First-principles data

Y7Rh2Se2 [Imm2] was studied in DFT (r2SCAN), where its permittivity at 633 nm (ε1) equals -0.50 and its permittivity at 633 nm (ε2) equals 12.
SrPdV2O8 [P-3m1] was studied in DFT (r2SCAN), where its electron mass (in the ab plane) equals 9.0 m_e and its electron mass (along c) equals 15 m_e.
Within DFT (r2SCAN), intermetallic VCr7 [#139] is found to have a nearest neighbours (Cr–Cr) of 2.56 Å and a nearest neighbours (V–Cr) of 2.56 Å.
Within DFT (r2SCAN), Pd3Ga2Al8 [Cmmm] is found to have an absorption of a small sphere in water (400 to 700 nm) of 9.8 μm²/μm³ and an absorption of a small sphere in water (700 to 1350 nm) of 4.4 μm²/μm³.